Computed values

When Na<sub>2</sub>SSe (space group P6<sub>3</sub>mc) is calculated with OFR2, the excess enthalpy over a mechanical mixture of P63/mmc NaSe and P63/mmc NaS is 8.494 meV/atom.